First-principles data

compound & space group & system & theory & remark & result \\
\hline
InAg4Y3Te8 & C2/m, No. 12 & - & DFT (PBEsol) & without LO-TO splitting & highest-frequency Γ mode without LO–TO splitting 224 cm⁻¹ \\
Co4Mn3Ge & I4/mmm, No. 139 & +1.6% biaxial strain in the (100) plane & r2SCAN meta-GGA & - & lowest zone-center optical phonon frequency (negative if imaginary) 167.8 cm⁻¹ \\